r²SCAN gives AlCaLiN2 in Pmc21, no. 26 a magnetization M of 0.00 μB/atom.
r2SCAN+rVV10 predicts that alpha′-tetraphosphorus triselenide has a magnetization M of 0.00 μB/atom.
r2SCANh predicts that Ta3AgLa12O28 in P2/m, no. 10 has a magnetization M of 0.00 μB/atom.
r²SCAN predicts that aluminium trifluoride in Cmmm, no. 65 has a magnetization M of 0.00 μB/atom.